formula & symmetry & theory & rigidity modulus [GPa] & Young's modulus E [GPa] & experimental value \\
\hline
orthorhombic ScWB$_4$ & Pbam & DFT (r2SCAN) & 193 & 457 & - \\
trigonal Hf$_2$MoC$_3$ & P-3m1 & DFT (LDA) & 213 & 516 & - \\
orthorhombic Ta$_3$Al & Cmcm & DFT (LDA) & 79 & 210 & - \\
tetragonal Zn$_5$In$_2$Te$_8$ & I-4m2 & DFT (r2SCAN) & 21 & 53 & - \\
Ti2Rh3Cu & P4/mmm & DFT (r2SCAN) & 58 & 159 & - \\
antiperovskite Tm$_3$InN & - & DFT (r2SCAN) & 78 & 186 & - \\
orthorhombic Mg$_3$WN$_4$ & Pmn2$_1$ & r2SCAN+rVV10 & 61 & 158 & - \\
hexagonal Zr$_2$V$_3$Ni & P6$_3$/mmc & DFT (r2SCAN) & 52 & 139 & - \\
orthorhombic Ba$_2$Ca$_2$Bi$_3$ & Fdd2 & r2SCAN+rVV10 & 12 & 32 & - \\
TiReB & P-62m & DFT (r2SCAN) & 147 & 374 & - \\
FeGa35N36 & P3m1 & DFT (r2SCAN) & 112 & 282 & - \\
K2Sr(SeO4)2 & R-3m & r2SCAN+rVV10 & 25 & 65 & - \\
monoclinic Hf$_2$NiAs & P2$_1$/m & DFT (r2SCAN) & 92 & 232 & - \\
cubic Zr$_6$Ru$_7$Ga$_{17}$ & Fm-3m & DFT (r2SCAN) & 66 & 175 & - \\
cubic GdCu$_6$O$_8$Cl & Fm-3m & r2SCAN+U & 53 & 143 & - \\
Y7Sc24NbO48 & R-3 & DFT (r2SCAN) & 78 & 203 & - \\
hexagonal La$_2$Co$_2$Te & P6$_3$/mmc & DFT (r2SCAN) & 30 & 77 & - \\
NaCu3Sb2 & C2/m & DFT (r2SCAN) & 14 & 40 & - \\
monoclinic Li$_3$Cr$_2$VO$_6$ & C2/m & r2SCAN+U & 85 & 211 & - \\
hexagonal K$_2$Cd$_6$Sn$_3$ & P-62m & r2SCAN+rVV10 & 15 & 39 & - \\
tetragonal TmPt$_2$Cu & P4/mmm & DFT (r2SCAN) & 69 & 181 & - \\
triclinic Fe$_{15}$Pt$_{40}$In & P1 & DFT (r2SCAN) & 66 & 181 & - \\
theta-aluminum oxide & - & DFT (PBEsol) & 102 & 259 & Al2O3 (phase not stated): Young's modulus = 370 GPa (>99.8% purity); Al2O3 (α (corundum), R-3c): shear modulus = 159 GPa (ceramic, 99.9% pure) \\
Y2HfN & Immm & DFT (r2SCAN) & 47 & 119 & - \\
orthorhombic VRe$_2$O$_9$ & Cmc2$_1$ & r2SCAN+rVV10 & 25 & 61 & - \\
trigonal ordered Sr$_{0.5}$Ca$_{0.5}$La$_4$Si$_3$O$_{13}$ & P3 & DFT (r2SCAN) & 55 & 144 & - \\
tetragonal Mg$_4$MnTe$_4$Se & I-4 & r2SCAN+rVV10 & 14 & 37 & - \\
monoclinic ZnH$_6$C$_5$O$_4$ & P2/c & r2SCAN+rVV10 & 9 & 23 & - \\
orthorhombic Li$_3$Pd$_5$ & Cmmm & DFT (r2SCAN) & 31 & 83 & - \\
tetragonal Ba$_2$AgAl$_7$ & P4mm & DFT (r2SCAN) & 33 & 83 & - \\
tetragonal LaIr$_2$In$_7$ & I4/mmm & DFT (r2SCAN) & 38 & 99 & - \\
orthorhombic TiFeAl & Amm2 & DFT (r2SCAN) & 78 & 194 & - \\